formula  space group  functional  remark  energy of mixing from PtPdS4 and PtPdSe4 in the C2/m structure [meV/atom]
PtPdSe2S2  C2/m  LDA  doubtful: it includes the strain energy of another functional's geometry  -2.746
PtPdSe3S  Cm  SevenNet-l3i5 (machine-learned potential)  doubtful: it includes the strain energy of another functional's geometry  -1.691